Computed values

PBEsol gives the (112̄0) surface plane of Mo₄InGeC₂ [P6̄m2] (6.2 Å film) an electronic density of states near the Fermi level (within about 0.2 eV) of 0.761 states/eV per atom.
HSE06 predicts that the (010) surface plane of CoCu₃ [C2/m] (7.4 Å film) has an electronic density of states near the Fermi level (within about 0.2 eV) of 0.299 states/eV per atom, a spin polarisation near the Fermi level of -3.99 % and a largest single-site spin moment (m_max) of 2.025 Bohr magnetons.
r²SCAN predicts that the (100) surface of LaIr2Ge2 [P4/nmm] (8.5 Å film) has an electronic density of states near the Fermi level (within about 0.2 eV) of 0.453 states/eV per atom.
BLYP predicts that a film, in (001) orientation, of ScNbGe (about 7 Å thick (on the ordered crystal's own axes)) has an electronic density of states near the Fermi level (within about 0.2 eV) of 1.123 states/eV per atom.
HSE06 predicts that TaPtZn2 [P4mm] has an electronic density of states near the Fermi level (within about 0.2 eV) of 0.214 states/eV per atom and an average band velocity magnitude at EF of 7.589 10⁵ m/s.
HISS gives CrFeCoGa [F4̄3m] an electronic density of states near the Fermi level (within about 0.2 eV) of 0.337 states/eV per atom, a spin polarisation near the Fermi level of 58.60 % and a largest single-site spin moment (m_max) of 2.571 Bohr magnetons.
MS-PBEl predicts that a sheet of Mo2ReS5Te [Cm] (1 layer) has an electronic density of states near the Fermi level (within about 0.2 eV) of 0.436 states/eV per atom.
vdW-DF3-opt1 predicts that TiPdNiAl [F4̄3m] has an electronic density of states near the Fermi level (within about 0.2 eV) of 0.861 states/eV per atom and an average band velocity magnitude at EF of 3.114 10⁵ m/s.
HSE06 predicts that the (112̄0) surface plane of ordered W₀.₇₅Mo₀.₂₅C [P6̄m2] (7.2 Å film) (remark: doubtful) has an electronic density of states near the Fermi level (within about 0.2 eV) of 0.267 states/eV per atom.
r²SCAN gives SrLaAu₃ [Cmcm] an electronic density of states near the Fermi level (within about 0.2 eV) of 0.510 states/eV per atom.
PBEsol gives the (100) surface plane of YNiP₂ [I4̄m2] (9.4 Å film) an electronic density of states near the Fermi level (within about 0.2 eV) of 0.464 states/eV per atom.
r²SCAN+SOC predicts that the (001) surface plane of Nb₂VAu₂ [I4/mmm] (22.8 Å film) has an electronic density of states near the Fermi level (within about 0.2 eV) of 0.791 states/eV per atom.
r²SCAN gives the (110) surface plane of SrZrPt₂ [P4/mmm] (4.8 Å film) an electronic density of states near the Fermi level (within about 0.2 eV) of 0.636 states/eV per atom.
HSE06 predicts that the (010) surface of NiGeP3 [Cc] (5.3 Å film) has an electronic density of states near the Fermi level (within about 0.2 eV) of 0.402 states/eV per atom.
HISS gives a film, in (110) orientation, of YSc₂Cu (about 8 Å thick (on the ordered crystal's own axes), with Li for the outermost Sc) an electronic density of states near the Fermi level (within about 0.2 eV) of 0.774 states/eV per atom.
HSE06 predicts that the (110) surface plane of Ru₄RhPt₃ [P4mm] (5.7 Å film) has an electronic density of states near the Fermi level (within about 0.2 eV) of 0.874 states/eV per atom.